First-principles data

t-HfO2, interstitial N atom (N_i) | DD-RSH-CAM (remark: this charge state isn't settled) | minimum N–O interatomic distance in charge state +5: 1.21 Å | minimum N–O interatomic distance in charge state +3: 1.35 Å | minimum N–O interatomic distance in charge state +1: 1.39 Å | minimum N–O interatomic distance in charge state 0: 1.32 Å | minimum N–O interatomic distance in charge state -1: 1.44 Å | minimum N–O interatomic distance in charge state -2: 1.44 Å